rev-vdW-DF2 run on the reaction (CH3)3CNH2* + O* → (CH3)3CNH* + OH* on Mo(110) (remark: this method missed its lab check; a lower minimum lies just before the saddle) finished: E_a relative to separately adsorbed reactants = 0.91 eV
RPBE//rev-vdW-DF2 run on reaction CH3NC(CH3)NCH2* + O* → CH3NC(CH3)NCH* + OH* on the Ru(10-15) surface finished: E_a relative to separately adsorbed reactants = 1.97 eV